Simulation summary

We ran MACE-MPA-0 (machine-learned potential) on tetragonal Ga2Fe6C (No. 123) and found that its lowest zone-centre optic mode frequency (negative when imaginary) is 125.4 cm⁻¹.

When rhombohedral ZnSiS3 (No. 148) is calculated with r2SCAN, the lowest zone-centre optic mode frequency (negative when imaginary) is 70.49 cm⁻¹, the average ε_∞ is 6.607, the polarization-averaged long-wavelength refractive index is 2.570 and the optical birefringence (extraordinary minus ordinary) is -0.430.

When tetragonal TaAs (No. 109) (+3% shear strain between [001] and [110]) is calculated with vdW-DF2, the lowest zone-centre optic mode frequency (negative when imaginary) is 107.2 cm⁻¹.

We ran PBEsol on In4NP3 (Pmm2) and found that its lowest zone-centre optic mode frequency (negative when imaginary) is 57.27 cm⁻¹.

We ran r2SCAN on tetragonal Cu2BeCl4 (No. 121) and found that its lowest zone-centre optic mode frequency (negative when imaginary) is 59.35 cm⁻¹.

When monoclinic Al3In5P8 (No. 8) (on the lattice of In5Al3As8) is calculated with PBEsol, the lowest zone-centre optic mode frequency (negative when imaginary) is 50.71 cm⁻¹.

We ran PBEsol on hexagonal CuRbS (No. 194) and found that its lowest zone-centre optic mode frequency (negative when imaginary) is 60.38 cm⁻¹.

When rhombohedral SrLi4Sb2 (No. 166) is calculated with PET-OMAD-S (machine-learned potential), the lowest zone-centre optic mode frequency (negative when imaginary) is 64.09 cm⁻¹, the isotropic average of the lattice thermal conductivity tensor at 300 K is 2.348 W m-1 K-1, the 300 K lattice thermal conductivity (LTC) transverse to the c axis is 2.611 W m-1 K-1, the κ_L along the c axis at 300 K is 1.821 W m-1 K-1 and the κ_l,avg (300 K, no isotope scattering) is 2.359 W m-1 K-1.